DFT results

compound; space group; system; measured; theory; remark; result
ordered K0.5Na1.5Ga3; I4mm; at 1.5 gigapascals; -; DFT-r2SCAN; -; volume strain ε_V -4.402 %
Cu2Sc; I4/mmm; -; -; DFT-r2SCAN; -; "N(E) within ~0.2 eV of E_F 0.352 states/eV per atom; Fermi velocity averaged over the Fermi surface 5.395 10⁵ m/s"
marcasite-type iron diphosphide; -; -; -; DFT-r2SCAN; without LO-TO splitting; ω_max(Γ) 497 1/cm
In2GaP3; Cm; -1.5% biaxial strain in the (001) plane; -; GLLB-SC; -; calculated band gap 1.8 eV
ZrSiO4; F-43m; -; ZrSiO4 (body-centred tetragonal, I41/amd): band gap = 6.5 eV (approximate); DFT-PBEsol; -; calculated band gap 5.0 eV
Na6PBi; R-3m; -; -; DFT-PBEsol; -; V/N 24 A^3/atom
SSe2Sn4Te; Pmmm; -; -; DFT (LDA); -; lowest optical phonon frequency at Γ (imaginary shown as negative) -85.87 1/cm
AlB2; P6/mmm; +2.25% biaxial strain in the (10-10) plane, other dimensions held; -; DFT-PBEsol; doubtful; N(E) within ~0.2 eV of E_F 0.130 states/eV per atom
As3Ga3In4Sb4; Cm; -; -; PET-OMat-S (machine-learned potential); -; bulk modulus 44 GPa
NiO3P; -; 2D form, with the lattice vectors of TiPO3; -; DFT-PBEsol; -; "mean NN distance 1.676 Å; out-of-plane distance between the outermost atoms 2.655 Å; ⟨d_NN⟩ (Ni site, 6-fold coordination) 2.130 Å"
In2TeSe; -; sheet; -; HSE06@PBE; doubtful; E_vac − E_CBM 4.0 eV
SmOCl; P4/nmm; +0.8% biaxial strain in the (110) plane; -; DFT-PBEsol; -; "N(E) within ~0.2 eV of E_F 2.401 states/eV per atom; spin polarization near the Fermi level 100 %; largest atomic spin magnetic moment 4.975 μ_B; energy relative to the unstrained structure 1.037 meV/atom; avg. in-plane stress (+ = tension) 1.129 GPa"
ZrV3N4; R-3m; at 2 GPa; -; DFT-PBE; doubtful; N(E) within ~0.2 eV of E_F 0.742 states/eV per atom
CaCdF4; P4/mmm; (100)-plane biaxial strain: +1.6%; -; PET-OMAD-S+D3(BJ) (machine-learned potential); -; lowest optical phonon frequency at Γ (imaginary shown as negative) 105.3 1/cm
Al4AsGa4N7; Cm; -; -; PET-OMat-S (machine-learned potential); -; bulk modulus 148 GPa
Fe2NiPt; P2/m; -; -; DFT-r2SCAN; -; "N(E) within ~0.2 eV of E_F 0.854 states/eV per atom; Fermi velocity averaged over the Fermi surface 3.362 10⁵ m/s; spin polarization near the Fermi level -64.02 %; largest atomic spin magnetic moment 3.042 μ_B"